- bare W(110) surface, surface W atom (bonded to H and 10 W, and to C and Si of the adsorbate; 0.1 Å above the adsorbate-free surface's top heavy atom) beside reacted SiMe2(NMe2)2 (split into C5H15N2Si (on W) and CH3 (on W)), 0.88 nm⁻² coverage: r2SCAN+rVV10 (remark: other products may be lower) bond length W-H 2.11 Å, shortest bond length W-W 2.73 Å, longest bond length W-W 3.19 Å, bond length W-C (to the adsorbate) 2.67 Å, bond length W-Si (to the adsorbate) 2.85 Å